DFT results

PET-OMat-S (machine-learned potential) predicts that BaSe2S (P-421m) (-1% uniaxial strain along [100]) has a lowest zone-centre optic mode frequency (negative when imaginary) of 53.03 1/cm. DFT (PBEsol) gives Co₂Ge₂Sr (#139) a lowest zone-centre optic mode frequency (negative when imaginary) of 143.6 1/cm. r2SCAN+D3(BJ) gives SrAcGaO4 (I4mm) a lowest zone-centre optic mode frequency (negative when imaginary) of 102.0 1/cm, a mean clamped-ion dielectric constant of 4.081, a n_avg (long-wavelength limit, mean over directions) of 2.020 and an optical birefringence (extraordinary minus ordinary) of 0.013. r2SCAN meta-GGA predicts that Hf₂Ir₆Pt₃Zr (#12) ((001)-plane biaxial strain: -0.75%) has a lowest zone-centre optic mode frequency (negative when imaginary) of 90.14 1/cm. r2SCAN meta-GGA predicts that GeRb₂Se₄Zn (#121) has a lowest zone-centre optic mode frequency (negative when imaginary) of 52.98 1/cm. DFT (PBEsol) gives AgScSe₂ (#113) a lowest zone-centre optic mode frequency (negative when imaginary) of 48.55 1/cm. PET-OMat-S (machine-learned potential) gives CaCuSe₃Y (#63) a lowest zone-centre optic mode frequency (negative when imaginary) of 49.38 1/cm. SevenNet-0+D3(BJ) (machine-learned potential) predicts that Ge₂LuO₇Sc (#5) (fixed LaScGe₂O₇ cell) has a lowest zone-centre optic mode frequency (negative when imaginary) of 68.58 1/cm. CHGNet 0.3.0 (machine-learned potential) predicts that CeFeGe₃ (#107) ([001] axis strained uniaxially by -2%) has a lowest zone-centre optic mode frequency (negative when imaginary) of 46.29 1/cm. DFT (PBEsol) predicts that NbW (#227) ([001] axis strained uniaxially by -2%) has a lowest zone-centre optic mode frequency (negative when imaginary) of 171.8 1/cm. DFT (PBEsol) gives Al₂As₃In (#119) a lowest zone-centre optic mode frequency (negative when imaginary) of 60.96 1/cm. r2SCAN meta-GGA predicts that BiPTl₂ (#122) has a lowest zone-centre optic mode frequency (negative when imaginary) of 12.67 1/cm. HSE06 hybrid DFT predicts that YHfB4 (P6/mmm) has a lowest zone-centre optic mode frequency (negative when imaginary) of 174.1 1/cm. DFT (PBEsol) gives Al₃GaP₂Sb₂ (#115) ([001] axis strained uniaxially by -1%) a lowest zone-centre optic mode frequency (negative when imaginary) of 49.43 1/cm. rVV10 gives Sn2Ge3SeTe4 (R3m) (-0.8% biaxial strain in the (11-20) plane) a lowest zone-centre optic mode frequency (negative when imaginary) of 31.03 1/cm. DFT (PBEsol) gives β-molybdenum monoboride (#63) ((010)-plane biaxial strain: -0.5%) a lowest zone-centre optic mode frequency (negative when imaginary) of 206.2 1/cm.